amorphous SiN:H network in which H makes up 20% of the atoms (Si₄₄N₆₂H₂₆ cell), reaction Si-H + HBr → Si-Br + H2 of one molecule with one Si-H bond, at one 1.47 Å bond picked as typical, with the attacked Si bonded to 1 H and 3 N, and the leaving H to 1 Si, in the product by r2SCAN+rVV10 (remark: the glass is a bond-switching model) → distance between the attacked Si and the Br of the molecule 2.32 angstrom